We ran ωB97X-D3(BJ) on the reactant complex of the gas-phase protolysis HfF4 + CH3CH(CH3)OH → Hf(CH3CH(CH3)O)F3 + HF (singlet) and found that its length of the Hf–F bond that is cleaved in the reaction is 1.94 Å, its Mayer bond order (MBO) of the Hf–F bond cleaved during the reaction is 0.88, its length of the H–O bond that is cleaved in the reaction is 0.97 Å, its Mayer bond order (MBO) of the H–O bond cleaved during the reaction is 0.94, its Hf-O bond distance (bond that forms during the reaction) is 2.31 Å and its Hf-O Mayer bond order (bond formed by the reaction) is 0.31.